Calculated properties

Compound; Space group; Theory; Remark; ΔH_mix relative to CaCN2 (R-3m) and CdCN2 (R-3m) [meV atom⁻¹]
Ca2CdC3N6; C2/m; r²SCAN0; doubtful: it includes the strain energy of another functional's geometry; 1.204